Calculated properties

We ran PBE0-D3(BJ)//ωB97X-D3(BJ) on gaseous SiOF2 (name: difluorooxosilicon) and found that its IP_vert is 12.08 eV and its adiabatic ionisation energy is 11.48 eV.

We ran PBE0-D3(BJ)/SMD//B3LYP-D4 with no outer waters on the aqueous half-reaction [Cu(OH)3(H2O)]⁻ + H⁺ + e⁻ ⇌ [Cu(OH)2]⁻ + 2 H2O (remark: the same calculation in ωB97M-V/SMD missed its lab check; the method's mean absolute error on like measurements is 0.38 V) and found that its standard half-cell reduction potential versus SHE is 1.05 V.

We ran PBE0-D3(BJ)//ωB97X-D3(BJ) on the reaction In(NH2)3(g) + e⁻ → In(NH2)2⁺(g) + NH2⁻(g) + e⁻ (remark: not checked against measurements) and found that its thermochemical threshold E_th(0 K) is 9.01 eV.

We ran HSE on V_O with added H near the a-HfO2/a-In3GaZn2O8 interface (0.0 angstroms inside the HfO2 (amorphous) from interface 2) (remark: one site in one model; includes a wider rearrangement of the stack; a lower structure may be missing; the passivant doesn't stay bonded at the defect; not checked against measurements) and found that its dissociation energy for release of a free H atom, E_F = E_VBM of a-In3GaZn2O8 is 5.29 eV, its binding energy E_b referenced to an isolated H atom, positive for a bound state, for the Fermi level at the middle of the amorphous In3GaZn2O8 band gap is 4.16 eV and its energy gain on capture of a free H atom (positive if bound), Fermi level at the a-In3GaZn2O8 conduction band minimum is 3.03 eV.